Relaxed structures from a DFT study of an adatom of Ti on free-standing monolayer SnSe (puckered)

They can include metastable forms and reference structures, such as a clean host or a free molecule. Learned potentials proposed many of the starting structures, and made any amorphous part.

A slab (Se50Sn50Ti, charge -1, net moment 3 μB), relaxed in r2SCAN+rVV10:
101
Lattice="20.8404 0 0 0 22.4615 0 0 0 19" pbc="T T F"
Se 18.324 20.302 7.363
Sn 16.797 18.028 7.883
Sn 16.662 22.414 7.905
Sn 8.298 13.477 8.048
Sn 12.473 17.889 7.997
Sn 12.5 0.025 8.054
Sn 8.327 0.052 8.149
Sn 12.491 4.572 8.148
Sn 16.714 9.043 8.117
Sn 12.508 9.133 8.077
Sn 8.481 9.168 8.108
Sn 4.197 13.49 8.128
Sn 16.746 13.542 8.077
Sn 12.612 13.604 8.064
Sn 8.31 17.924 8.075
Sn 4.182 18.024 8.138
Sn 4.206 0.127 8.225
Sn 8.424 4.602 8.172
Sn 16.527 4.739 8.22
Sn 4.144 8.982 8.167
Sn 0.021 9.072 8.205
Sn 0.048 13.519 8.159
Se 14.362 15.846 8.238
Se 14.569 20.618 8.248
Sn 4.331 4.747 8.269
Se 14.648 7.14 8.341
Se 10.494 7.226 8.341
Se 10.306 11.371 8.251
Se 6.233 11.592 8.294
Se 14.675 11.695 8.264
Se 6.346 15.97 8.301
Se 10.384 16.087 8.293
Se 2.356 20.477 8.296
Se 10.407 20.644 8.288
Ti 20.625 20.612 8.344
Se 10.438 2.666 8.403
Se 14.581 2.748 8.352
Se 6.323 2.788 8.446
Sn 20.806 4.646 8.363
Se 6.102 6.967 8.367
Se 2.092 11.617 8.405
Se 18.8 11.645 8.384
Se 18.86 16.153 8.413
Se 6.232 20.669 8.441
Se 2.049 7.167 8.522
Se 18.795 7.175 8.457
Se 2.086 16.149 8.47
Se 1.878 2.539 8.657
Se 18.765 2.762 8.68
Sn 0.034 17.878 8.781
Sn 20.693 0.782 9.004
Se 16.728 0.285 10.635
Se 16.591 18.187 10.558
Se 12.5 18.356 10.643
Se 12.535 0.37 10.725
Se 12.598 9.478 10.722
Se 12.374 13.65 10.729
Se 8.391 13.762 10.701
Se 16.67 13.924 10.721
Se 8.368 18.348 10.735
Se 8.373 0.418 10.81
Se 8.443 5.017 10.83
Se 12.524 4.959 10.805
Se 8.202 9.235 10.762
Se 4.166 9.421 10.816
Se 16.69 9.444 10.763
Se 4.257 13.803 10.768
Se 0.017 13.885 10.825
Se 4.309 18.146 10.791
Se 4.202 0.518 10.897
Se 4.096 4.855 10.925
Se 16.612 5.046 10.869
Se -0.002 9.45 10.867
Sn 10.491 11.437 10.929
Sn 14.755 15.981 10.888
Sn 14.667 20.145 10.91
Sn 10.446 20.219 10.946
Sn 14.655 2.154 10.977
Se 20.801 4.995 11.018
Sn 6.422 6.946 11.044
Sn 10.503 6.889 11.024
Sn 14.521 6.913 11.036
Sn 6.255 11.283 10.988
Sn 14.636 11.378 10.955
Sn 10.41 15.621 10.963
Sn 6.21 15.822 10.98
Sn 1.701 20.373 10.951
Sn 19.523 20.571 10.969
Sn 6.324 2.321 11.101
Sn 10.478 2.258 11.053
Sn 18.713 6.899 11.137
Sn 2.115 11.315 11.076
Sn 18.766 11.33 11.055
Sn 18.779 15.776 11.118
Sn 6.229 20.123 11.082
Sn 2.087 6.811 11.194
Sn 2.149 15.746 11.179
Sn 2.31 2.566 11.333
Sn 18.384 2.425 11.367
Se 0.158 17.917 11.429
Se 20.656 0.881 11.637

A slab (Se50Sn50Ti, charge -1, net moment 1 μB), relaxed in r2SCAN+rVV10:
101
Lattice="20.8404 0 0 0 22.4615 0 0 0 19" pbc="T T F"
Se 19.248 20.342 6.662
Ti 0.235 20.272 8.138
Sn 16.524 0.076 9.212
Sn 20.441 0.365 9.24
Sn 12.495 0.006 9.315
Sn 8.382 0.086 9.344
Sn 4.296 0.191 9.296
Sn 20.836 4.583 9.343
Sn 16.673 13.538 9.348
Sn 12.469 17.892 9.319
Sn 4.245 17.967 9.332
Sn 16.761 18.11 9.276
Sn 4.157 4.606 9.397
Sn 8.357 4.596 9.406
Sn 12.479 4.619 9.422
Sn 16.569 4.63 9.394
Sn 4.165 8.992 9.399
Sn 20.828 9.04 9.395
Sn 12.497 9.074 9.418
Sn 16.677 9.067 9.399
Sn 8.338 13.405 9.375
Sn 0.035 13.5 9.362
Sn 4.189 13.473 9.393
Sn 12.545 13.613 9.416
Sn 8.338 17.954 9.359
Sn 18.616 20.476 9.374
Sn 8.348 9.104 9.451
Se 18.835 16.182 9.491
Sn 0.057 17.848 9.523
Se 2.331 20.585 9.459
Se 14.514 20.574 9.524
Se 2.06 2.711 9.57
Se 6.261 2.721 9.628
Se 10.426 2.721 9.638
Se 14.55 2.749 9.62
Se 18.706 2.693 9.55
Se 2.044 7.136 9.647
Se 18.743 7.19 9.643
Se 10.384 11.538 9.627
Se 2.088 11.626 9.64
Se 6.225 11.555 9.638
Se 14.618 11.697 9.618
Se 18.771 11.661 9.622
Se 14.443 15.973 9.551
Se 2.163 16.087 9.581
Se 6.299 16.07 9.635
Se 10.351 16.061 9.629
Se 10.404 20.644 9.58
Se 6.283 20.706 9.562
Se 6.232 7.143 9.654
Se 10.435 7.205 9.674
Se 14.608 7.183 9.657
Se 16.655 0.358 11.882
Se 20.794 0.375 11.871
Se 16.57 18.203 11.933
Se 4.155 0.448 11.952
Se 8.345 0.447 12.013
Se 12.515 0.404 11.978
Se 20.795 4.886 12.012
Se 8.309 13.788 12.043
Se 4.182 13.864 12.036
Se 0.014 13.954 12.011
Se 16.728 13.991 11.987
Se 12.448 18.336 11.977
Se 4.226 18.37 11.993
Se 8.323 18.42 12.004
Se 4.146 4.907 12.065
Se 8.348 4.94 12.071
Se 16.667 4.919 12.058
Se 12.499 4.965 12.092
Se 4.115 9.364 12.064
Se 8.3 9.38 12.11
Se 12.567 9.449 12.076
Se 20.826 9.424 12.057
Se 16.687 9.453 12.058
Se 12.411 13.787 12.076
Se 0.093 18.281 12.081
Sn 18.699 2.202 12.226
Sn 1.998 2.254 12.214
Sn 18.782 15.859 12.207
Sn 14.72 15.979 12.216
Sn 14.616 20.135 12.188
Sn 2.062 20.166 12.151
Sn 10.425 20.248 12.244
Sn 6.269 20.293 12.228
Sn 14.629 2.226 12.264
Sn 6.239 2.303 12.284
Sn 10.461 2.281 12.287
Sn 2.059 6.745 12.31
Sn 6.252 6.81 12.314
Sn 10.411 6.83 12.338
Sn 14.583 6.811 12.326
Sn 18.744 6.772 12.302
Sn 6.228 11.237 12.318
Sn 2.081 11.271 12.307
Sn 14.609 11.345 12.291
Sn 18.766 11.315 12.289
Sn 10.466 11.353 12.299
Sn 6.248 15.684 12.295
Sn 10.412 15.654 12.3
Sn 2.057 15.861 12.287

A slab (Se50Sn50Ti, charge -1, net moment 1 μB), relaxed in HSE06:
101
Lattice="20.9809 0 0 0 22.5508 0 0 0 19" pbc="T T F"
Se 18.66 20.686 7.236
Sn 16.803 0.043 8.038
Sn 12.411 9.19 8.016
Sn 8.354 4.48 8.109
Sn 12.475 4.567 8.093
Sn 16.805 9.018 8.114
Sn 8.359 9.135 8.051
Sn 12.643 13.547 8.066
Sn 8.303 13.672 8.079
Sn 12.627 18.046 8.122
Sn 12.61 22.525 8.137
Sn 4.25 4.634 8.237
Sn 16.565 4.781 8.177
Se 14.797 7.021 8.199
Se 10.423 7.228 8.198
Sn 0.021 9.106 8.213
Sn 4.198 9.094 8.158
Se 10.637 11.511 8.152
Se 6.264 11.709 8.21
Se 14.728 11.668 8.245
Sn 16.781 13.544 8.185
Sn 4.176 13.569 8.171
Sn 8.401 17.985 8.163
Sn 16.838 18.145 8.189
Sn 8.336 22.544 8.231
Se 10.435 2.598 8.316
Se 14.602 2.783 8.277
Sn 0.047 4.649 8.334
Se 6.276 7.205 8.293
Sn 20.962 13.575 8.301
Se 6.469 15.963 8.327
Se 10.512 16.185 8.292
Se 14.689 16.159 8.253
Sn 4.06 18.082 8.347
Se 10.486 20.696 8.326
Se 14.749 20.675 8.347
Se 6.254 2.626 8.396
Se 2.108 7.193 8.403
Se 18.925 7.208 8.373
Se 2.081 11.68 8.404
Se 18.891 11.655 8.37
Sn 4.112 22.523 8.394
Ti 20.669 20.617 8.541
Se 6.193 20.687 8.499
Se 2.136 2.793 8.572
Se 18.902 16.12 8.59
Se 1.954 16.226 8.612
Se 19.04 2.627 8.674
Se 2.236 20.34 8.673
Sn 20.851 17.856 9.056
Sn 20.845 0.732 9.163
Se 8.405 4.954 10.744
Se 12.502 4.989 10.741
Se 12.679 9.274 10.664
Se 8.392 9.496 10.7
Se 8.588 13.689 10.729
Se 12.639 13.906 10.716
Se 12.594 0.403 10.781
Se 16.787 0.462 10.752
Se 16.773 4.966 10.83
Se 16.758 9.406 10.774
Se 4.233 9.465 10.811
Sn 10.445 11.426 10.833
Se 4.299 13.827 10.806
Se 16.703 13.842 10.841
Se 8.444 18.422 10.825
Se 12.613 18.409 10.785
Se 16.796 18.354 10.822
Se 8.4 0.375 10.882
Sn 14.665 2.29 10.934
Se 4.275 5.034 10.895
Sn 10.446 6.894 10.877
Sn 14.528 6.928 10.889
Se 0.008 9.444 10.881
Sn 14.645 11.26 10.915
Sn 6.286 11.435 10.91
Sn 10.557 15.692 10.949
Sn 14.764 15.956 10.928
Se 4.175 0.507 11.016
Sn 10.497 2.262 10.984
Se 0.021 5.051 10.979
Sn 6.4 6.915 10.959
Sn 18.843 6.874 11.043
Sn 18.843 11.301 11.03
Se 20.934 13.844 10.987
Sn 6.229 15.843 11.008
Se 4.405 18.064 10.975
Sn 14.816 20.224 11.024
Sn 10.535 20.299 10.986
Sn 6.335 2.286 11.07
Sn 2.131 6.929 11.078
Sn 2.125 11.329 11.061
Sn 6.28 20.14 11.141
Sn 19.634 21.106 11.168
Sn 2.35 2.627 11.265
Sn 18.534 2.575 11.346
Sn 18.778 15.683 11.269
Sn 2.039 15.769 11.338
Sn 1.505 20.298 11.355
Se 0.105 17.82 11.655
Se -0.001 1.009 11.764

A slab (Se50Sn50Ti, charge -2, net moment 2 μB), relaxed in r2SCAN+rVV10:
101
Lattice="20.8404 0 0 0 22.4615 0 0 0 19" pbc="T T F"
Se 18.577 19.979 7.083
Sn 16.813 17.999 8.217
Sn 12.489 4.505 8.548
Sn 16.707 9.017 8.536
Sn 8.334 9.064 8.488
Sn 12.387 9.097 8.474
Sn 16.696 13.449 8.485
Sn 4.221 13.541 8.54
Sn 8.362 13.575 8.504
Sn 12.573 13.563 8.477
Sn 12.648 17.981 8.517
Sn 17.485 22.073 8.512
Sn 8.365 4.448 8.6
Sn 0.073 9.077 8.623
Sn 4.229 9.05 8.586
Sn 0.044 13.525 8.617
Sn 8.369 17.981 8.564
Sn 12.74 22.434 8.573
Sn 4.215 4.533 8.694
Sn 16.496 4.74 8.674
Se 14.646 7.107 8.735
Se 10.378 7.17 8.719
Se 10.475 11.533 8.672
Se 14.6 11.6 8.657
Se 6.303 11.679 8.702
Se 14.532 15.926 8.661
Se 10.495 16.177 8.747
Sn 4.097 18.058 8.73
Ti 20.415 20.552 8.675
Sn 8.37 22.433 8.652
Se 10.448 2.578 8.832
Sn 0.05 4.689 8.808
Se 6.259 7.122 8.799
Se 2.138 11.639 8.829
Se 18.821 11.596 8.777
Se 6.366 16.049 8.771
Se 18.802 16.011 8.814
Se 10.524 20.623 8.777
Se 14.868 20.623 8.76
Sn 4.071 22.441 8.775
Se 6.257 2.608 8.9
Se 14.596 2.738 8.851
Se 2.161 7.189 8.906
Se 18.829 7.19 8.875
Se 6.202 20.621 8.941
Se 2.038 16.149 8.99
Se 2.135 20.385 8.991
Se 2.05 2.682 9.067
Se 18.827 2.851 9.197
Sn 20.514 0.733 9.328
Sn 20.747 17.818 9.268
Se 17.008 18.433 10.858
Se 8.321 9.428 11.137
Se 12.534 9.355 11.113
Se 16.622 13.721 11.128
Se 12.617 0.329 11.231
Se 8.388 4.906 11.236
Se 12.456 5.01 11.189
Se 16.676 9.416 11.18
Se 4.252 9.482 11.23
Se 4.296 13.811 11.173
Se 8.496 13.795 11.152
Se 12.546 13.838 11.166
Se 8.427 18.359 11.225
Se 12.678 18.356 11.175
Sn 18.915 20.703 11.179
Se 8.4 0.348 11.307
Se 4.249 4.961 11.332
Se 16.64 5.054 11.323
Se 0.061 9.444 11.28
Sn 10.367 11.335 11.335
Sn 14.58 11.296 11.342
Se 20.805 13.83 11.287
Sn 14.634 15.721 11.304
Se 4.134 0.429 11.418
Se 0.082 5.098 11.45
Sn 10.399 6.865 11.4
Sn 14.455 6.938 11.426
Sn 18.768 11.317 11.448
Sn 6.278 11.425 11.397
Sn 10.477 15.724 11.402
Sn 6.202 15.858 11.443
Se 4.301 18.126 11.372
Sn 10.576 20.203 11.423
Sn 14.906 20.167 11.379
Se 16.685 0.625 11.487
Sn 10.516 2.177 11.485
Sn 14.591 2.317 11.538
Sn 6.368 6.83 11.463
Sn 18.757 6.924 11.549
Sn 2.157 11.348 11.49
Sn 18.655 15.747 11.525
Sn 6.285 2.207 11.561
Sn 2.186 6.919 11.581
Sn 6.242 20.088 11.582
Sn 1.065 20.406 11.557
Sn 2.05 15.737 11.698
Sn 2.256 2.517 11.757
Se 20.783 0.916 11.915
Sn 18.449 2.618 11.917
Se 0.035 17.724 11.898

A slab (Se50Sn50Ti, net moment 2 μB), relaxed in r2SCAN+rVV10:
101
Lattice="20.8404 0 0 0 22.4615 0 0 0 19" pbc="T T F"
Sn 0.163 18.214 7.309
Se 18.918 16.476 7.449
Se 18.704 20.738 7.393
Sn 0.032 0.084 7.619
Sn 16.621 0.1 7.626
Sn 16.653 18.036 7.559
Sn 4.291 0.157 7.731
Sn 4.237 18.047 7.725
Sn 8.425 0.08 7.846
Sn 12.485 0.084 7.824
Sn 0.021 13.392 7.845
Sn 4.175 4.486 7.945
Sn 20.819 4.598 7.899
Se 2.1 16.255 7.941
Sn 8.416 17.963 7.872
Sn 8.385 4.631 7.999
Sn 16.677 4.639 7.958
Sn 4.186 13.548 7.971
Sn 12.636 17.885 7.98
Se 2.159 20.748 7.958
Se 6.34 20.711 8.043
Se 2.008 2.649 8.064
Se 6.228 2.628 8.137
Se 18.738 2.735 8.083
Sn 12.534 4.657 8.064
Sn -0.001 9.042 8.077
Sn 4.16 9.015 8.067
Sn 8.353 13.505 8.088
Se 10.476 20.625 8.11
Se 14.547 20.7 8.063
Se 14.613 2.725 8.154
Se 10.476 2.774 8.22
Sn 8.294 8.916 8.169
Sn 12.549 9.123 8.206
Sn 16.674 9.14 8.187
Sn 12.504 13.347 8.179
Se 6.28 16.141 8.151
Se 2.096 7.159 8.277
Se 18.744 7.202 8.325
Se 2.112 11.63 8.258
Se 6.236 11.681 8.345
Se 10.475 16.106 8.265
Se 14.739 16.051 8.344
Se 10.28 6.993 8.38
Se 6.164 7.074 8.364
Se 14.616 7.236 8.409
Se 18.802 11.603 8.415
Se 10.351 11.572 8.464
Se 14.383 11.369 8.607
Sn 16.781 13.59 8.563
Sn 18.577 15.534 9.939
Se 20.745 18.838 9.94
Ti 18.754 20.681 9.939
Se 16.857 18.793 10.168
Se 16.892 0.215 10.335
Se 20.601 0.16 10.323
Se 4.132 0.391 10.414
Se 20.823 14.117 10.431
Se 4.18 18.509 10.376
Se 8.4 0.431 10.521
Se 12.546 0.433 10.511
Se 8.347 18.435 10.519
Se 4.041 4.687 10.646
Se 16.709 4.879 10.646
Se 20.833 4.865 10.587
Se 4.053 14.088 10.601
Sn 2.028 16.022 10.624
Se 12.574 18.436 10.605
Sn 2.186 20.481 10.64
Sn 2.125 2.245 10.699
Sn 18.78 2.228 10.722
Se 8.195 4.712 10.688
Se 4.13 9.439 10.738
Se 8.29 13.987 10.732
Sn 6.289 20.331 10.707
Sn 14.558 20.405 10.745
Sn 6.345 2.333 10.8
Sn 14.627 2.26 10.765
Se 12.607 4.853 10.762
Se 0.07 9.34 10.753
Se 8.182 9.322 10.841
Se 12.449 13.93 10.819
Sn 6.213 15.883 10.838
Sn 10.451 20.272 10.78
Sn 10.435 2.308 10.859
Sn 2.052 6.697 10.925
Se 12.22 9.066 10.876
Se 16.763 9.425 10.883
Sn 2.08 11.286 10.934
Sn 10.388 15.826 10.947
Sn 6.183 6.56 10.997
Sn 18.782 6.745 10.968
Sn 10.496 6.782 11.037
Sn 14.659 6.752 11.044
Sn 6.201 11.294 11.004
Sn 14.592 15.63 11.043
Sn 10.331 11.083 11.117
Sn 18.849 11.249 11.086
Se 16.3 13.409 11.239
Sn 14.597 11.234 11.279
Sn 18.951 17.895 11.691

A slab (Se50Sn50Ti, net moment 2 μB), relaxed in HSE06:
101
Lattice="20.9809 0 0 0 22.5508 0 0 0 19" pbc="T T F"
Se 18.846 20.883 7.321
Se 19.051 16.605 7.404
Sn 0.112 18.397 7.433
Sn 0.044 0.115 7.576
Sn 16.752 0.127 7.589
Sn 16.823 18.193 7.591
Sn 0.051 13.432 7.74
Sn 4.322 0.163 7.78
Sn 0.004 4.632 7.84
Sn 4.253 18.171 7.759
Sn 8.49 0.094 7.872
Sn 12.596 0.086 7.855
Sn 4.229 4.508 7.899
Sn 16.792 4.677 7.895
Sn 4.23 13.65 7.919
Se 2.111 16.386 7.898
Sn 8.486 18.074 7.898
Se 2.059 2.688 7.978
Se 18.875 2.781 7.965
Sn 8.458 4.649 7.978
Sn 12.615 4.682 8.012
Sn 0.021 9.088 7.984
Sn 4.212 9.062 7.987
Sn 8.413 13.609 8.049
Sn 12.758 17.99 8.004
Se 2.157 20.836 7.951
Se 6.397 20.806 8.019
Se 14.678 20.788 8.045
Se 6.269 2.619 8.06
Se 10.56 2.778 8.141
Se 14.704 2.769 8.059
Se 2.132 7.204 8.137
Sn 8.356 8.962 8.087
Sn 12.637 9.184 8.134
Sn 16.794 9.174 8.097
Se 2.158 11.682 8.109
Sn 12.585 13.427 8.125
Se 6.327 16.247 8.09
Se 10.562 20.723 8.081
Se 6.232 7.116 8.239
Se 18.887 7.243 8.17
Se 6.288 11.771 8.22
Se 10.567 16.205 8.208
Se 10.331 7.021 8.258
Se 14.712 7.281 8.263
Se 18.943 11.648 8.254
Se 10.425 11.656 8.336
Se 14.88 16.164 8.32
Sn 16.89 13.618 8.444
Se 14.462 11.408 8.476
Sn 18.728 15.486 9.798
Ti 18.896 20.889 9.92
Se 20.796 18.92 10.095
Se 17.061 18.916 10.218
Se 16.988 0.319 10.298
Se 20.791 0.279 10.281
Se 0.011 14.138 10.332
Se 4.208 18.607 10.421
Se 4.146 0.403 10.457
Se 8.472 0.462 10.545
Se 12.661 0.46 10.536
Se 0.01 4.92 10.522
Sn 2.133 2.287 10.619
Sn 18.911 2.31 10.612
Se 4.097 4.756 10.593
Se 16.829 4.939 10.58
Se 4.095 14.143 10.557
Sn 2.064 16.072 10.557
Se 8.42 18.519 10.551
Se 12.683 18.538 10.632
Sn 2.208 20.599 10.626
Sn 14.735 2.337 10.679
Sn 6.4 2.379 10.726
Se 8.248 4.738 10.662
Se 12.694 4.916 10.705
Se 0.081 9.394 10.659
Se 4.172 9.493 10.653
Se 8.354 14.055 10.699
Sn 6.344 20.421 10.678
Sn 10.541 20.369 10.747
Sn 14.683 20.51 10.722
Sn 10.523 2.341 10.786
Sn 2.085 6.761 10.789
Sn 18.924 6.816 10.82
Se 12.293 9.118 10.802
Se 8.247 9.392 10.756
Se 16.891 9.468 10.788
Sn 2.11 11.341 10.786
Se 12.535 13.969 10.771
Sn 6.266 15.953 10.767
Sn 6.24 6.618 10.881
Sn 10.57 6.847 10.915
Sn 14.759 6.816 10.903
Sn 18.985 11.301 10.929
Sn 6.25 11.361 10.876
Sn 10.471 15.889 10.878
Sn 10.401 11.154 10.989
Sn 14.685 15.661 10.99
Sn 14.706 11.278 11.145
Se 16.41 13.444 11.126
Sn 18.999 17.693 11.679

A slab (Se50Sn50Ti, charge +2, net moment 2 μB), relaxed in HSE06:
101
Lattice="20.9809 0 0 0 22.5508 0 0 0 19" pbc="T T F"
Ti 0 20.657 7.648
Sn 16.629 0.147 8.336
Sn 8.447 0.029 8.387
Sn 12.549 0.025 8.389
Sn 4.364 0.155 8.353
Sn 8.475 4.584 8.43
Sn 12.515 4.588 8.429
Sn 0.008 4.741 8.439
Sn 4.423 4.778 8.448
Sn 16.564 4.782 8.448
Sn 0.006 9.089 8.434
Sn 4.182 9.068 8.424
Sn 8.422 9.1 8.448
Sn 16.812 9.066 8.426
Sn 0.005 13.5 8.389
Sn 4.211 13.523 8.388
Sn 8.39 13.548 8.422
Sn 12.6 13.539 8.417
Sn 16.779 13.521 8.393
Sn 8.419 18.015 8.386
Sn 12.577 18.022 8.39
Sn 4.269 18.084 8.36
Sn 16.725 18.093 8.391
Sn 0.006 0.853 8.517
Sn 12.563 9.104 8.452
Sn -0.002 17.882 8.484
Se 2.396 20.663 8.479
Se 18.615 20.7 8.545
Se 2.011 2.675 8.595
Se 18.986 2.669 8.585
Se 6.354 2.768 8.63
Se 14.633 2.776 8.634
Se 6.256 7.12 8.627
Se 14.738 7.118 8.627
Se 2.11 11.65 8.636
Se 10.499 11.59 8.607
Se 18.882 11.65 8.637
Se 6.284 11.683 8.634
Se 14.708 11.677 8.637
Se 6.346 16.126 8.615
Se 10.499 16.149 8.635
Se 14.659 16.141 8.617
Se 2.069 16.218 8.557
Se 18.915 16.211 8.564
Se 6.33 20.729 8.594
Se 10.497 20.693 8.609
Se 14.664 20.719 8.6
Se 10.497 2.667 8.664
Se 2.094 7.189 8.66
Se 10.493 7.249 8.664
Se 18.899 7.189 8.663
Se 4.232 0.472 11.025
Se 16.756 0.477 11.009
Se 4.231 18.421 11.036
Se 8.398 0.406 11.062
Se 12.595 0.404 11.063
Se 0.012 0.47 11.108
Se 0.007 4.947 11.111
Se 4.186 4.902 11.108
Se 16.81 4.897 11.108
Se 8.424 4.958 11.107
Se 12.563 4.965 11.108
Se 0.007 9.425 11.109
Se 4.198 9.418 11.093
Se 8.346 9.416 11.114
Se 12.645 9.408 11.118
Se 16.796 9.418 11.095
Se 0.008 13.933 11.054
Se 8.421 13.875 11.095
Se 12.576 13.877 11.089
Se 4.175 13.964 11.052
Se 16.816 13.96 11.057
Se 8.401 18.437 11.054
Se 12.59 18.439 11.06
Se 16.757 18.412 11.067
Se 0.001 18.518 11.053
Sn 2.176 20.346 11.172
Sn 18.812 20.324 11.227
Sn 6.351 2.319 11.306
Sn 10.497 2.257 11.334
Sn 14.643 2.319 11.307
Sn 2.166 2.359 11.312
Sn 18.823 2.359 11.302
Sn 2.109 6.825 11.34
Sn 6.325 6.804 11.326
Sn 14.665 6.804 11.325
Sn 18.885 6.822 11.341
Sn 2.103 11.299 11.318
Sn 6.274 11.307 11.318
Sn 10.494 11.301 11.292
Sn 14.717 11.302 11.321
Sn 18.891 11.298 11.319
Sn 2.102 15.807 11.267
Sn 6.319 15.796 11.283
Sn 10.499 15.765 11.313
Sn 14.675 15.795 11.287
Sn 18.892 15.802 11.273
Sn 6.337 20.316 11.269
Sn 10.494 20.306 11.288
Sn 14.653 20.318 11.278
Sn 10.493 6.842 11.352

A slab (Se50Sn50Ti, charge +2, net moment 2 μB), relaxed in HSE06:
101
Lattice="20.9809 0 0 0 22.5508 0 0 0 19" pbc="T T F"
Sn 4.236 0.015 7.734
Sn 8.394 0.002 7.725
Sn 12.551 0.013 7.743
Sn 8.393 4.507 7.675
Sn 0.067 4.608 7.698
Sn 4.248 4.569 7.694
Sn 12.539 4.566 7.698
Sn 16.724 4.605 7.69
Sn 0.005 9.076 7.669
Sn 4.226 9.056 7.685
Sn 8.397 9.092 7.657
Sn 12.565 9.054 7.686
Sn 16.782 9.077 7.671
Sn -0.001 13.55 7.701
Sn 8.396 13.55 7.726
Sn 16.786 13.55 7.703
Sn 4.174 13.552 7.696
Sn 12.616 13.557 7.702
Sn 0 18.047 7.749
Sn 4.217 18.043 7.733
Sn 8.391 18.013 7.707
Sn 12.569 18.045 7.738
Sn 0.079 0.017 7.781
Sn 16.711 0.039 7.833
Sn 16.786 18.053 7.757
Se 6.294 2.652 7.941
Se 10.492 2.653 7.943
Se 18.877 2.719 7.888
Se 2.08 7.15 7.897
Se 6.327 7.214 7.899
Se 10.466 7.207 7.899
Se 14.704 7.153 7.898
Se 18.884 7.199 7.896
Se 2.095 11.669 7.921
Se 6.246 11.658 7.897
Se 10.544 11.667 7.904
Se 14.691 11.668 7.924
Se 18.882 11.676 7.907
Se 6.315 16.127 7.933
Se 10.468 16.124 7.928
Se 2.132 20.657 7.946
Se 2.134 2.727 7.993
Se 14.657 2.719 7.983
Se 2.075 16.207 7.965
Se 14.713 16.212 7.972
Se 18.881 16.18 7.969
Se 6.299 20.686 7.955
Se 10.488 20.684 7.961
Se 14.657 20.666 7.975
Se 18.888 20.764 7.964
Se 8.392 4.913 10.344
Se 20.971 9.436 10.348
Se 8.398 9.493 10.347
Se 4.222 0.419 10.41
Se 8.391 0.395 10.402
Se 12.56 0.429 10.417
Se 16.881 4.918 10.409
Se 20.885 4.916 10.415
Se 4.257 5.023 10.367
Se 12.534 5.015 10.373
Se 4.153 9.365 10.384
Se 12.634 9.363 10.386
Se 16.796 9.435 10.351
Se 8.39 13.837 10.411
Se 0.008 13.897 10.385
Se 4.183 13.924 10.38
Se 12.604 13.931 10.386
Se 16.778 13.898 10.386
Se 4.23 18.395 10.401
Se 8.39 18.401 10.383
Se 12.543 18.379 10.406
Se 0.275 0.404 10.459
Se 16.487 0.368 10.523
Sn 18.887 3.098 10.48
Se 16.818 18.468 10.466
Se 20.957 18.456 10.458
Sn 18.893 20.127 10.535
Sn 6.337 2.278 10.616
Sn 10.442 2.282 10.619
Sn 6.372 6.836 10.577
Sn 10.414 6.832 10.576
Sn 2.325 7.028 10.556
Sn 14.469 7.021 10.557
Sn 18.882 6.988 10.567
Sn 2.077 11.312 10.589
Sn 6.327 11.347 10.562
Sn 10.471 11.343 10.568
Sn 14.709 11.311 10.592
Sn 18.884 11.336 10.581
Sn 18.884 15.747 10.633
Sn 2.113 15.766 10.629
Sn 6.292 15.785 10.605
Sn 10.497 15.794 10.602
Sn 14.676 15.77 10.635
Sn 2.164 20.347 10.623
Sn 6.312 20.275 10.626
Sn 10.468 20.268 10.631
Sn 2.256 2.401 10.667
Sn 14.527 2.408 10.657
Sn 14.621 20.34 10.652
Ti 18.884 0.358 11.343
